Simulation summary

A surface Ru atom (bonded to H, O and 9 Ru, and to As of the adsorbate; 1.0 Å below the adsorbate-free surface's top heavy atom; one of 2 alike) beside reacted AsH3 (split into As (on Ru) and 3 × H (on Ru)) on Ru(0001), with a quarter layer of O in hcp hollows (2×2) (coverage 0.99 per nm²) was studied in RPBE ΔSCF on r²SCAN+rVV10 geometries (remark: its lab check passed, but had no case like this; other products may be lower), where its core-level Ru 3d5/2 binding energy (from the Fermi level, calibrated to one measured line) equals 280.05 eV and its core-level Ru 3d5/2 binding-energy shift (relative to the substrate's own line) equals 0.05 eV. A surface Ru atom (bonded to H, 6 Al and 4 Ru; level with the adsorbate-free surface's top heavy atom) beside reacted SiHCl3 (split into Cl2Si (on Ru), H (on Ru) and Cl (on Al and Ru)) on bare RuAl(110) (coverage 1.00 per nm²) was studied in PBEsol ΔSCF on r²SCAN+rVV10 geometries (remark: its lab check passed, but had no case like this; its calibration, in a metal, may not carry over; other products may be lower), where its core-level Ru 3d5/2 binding energy (from the Fermi level, calibrated to one measured line) equals 278.62 eV.